First-principles data

Au$_3$Co$_2$In$_3$ [P3m1], +3% uniaxial strain along [0001]; rVV10; average Poisson strain -1.565 %